K2NbBr4F2 in C2/m by r²SCAN+rVV10 => mean K Bader volume 21.5 Å³, mean Nb Bader volume 12.2 Å³, mean Br Bader volume 37.5 Å³, mean F Bader volume 17.4 Å³
CaRhSn3 in I4mm by DFT-r2SCAN => mean Ca Bader volume 16.1 Å³, mean Rh Bader volume 24.9 Å³, mean Sn Bader volume 27.9 Å³